Computed values

formula & space group & method & remark & energy of mixing from Mg6As3P and Mg6As3Bi in the R-3m structure [meV/atom] \\
\hline
rhombohedral Mg$_{12}$As$_{6}$BiP & R-3m & PBEsol & doubtful: the cell and its end members may not have kept one structure & 12.89 \\